When monoclinic Al4NP2As in No. 6 is calculated with GFN1-xTB (tight binding), the lowest optical phonon at the zone centre (negative if imaginary) is 66.93 cm⁻¹.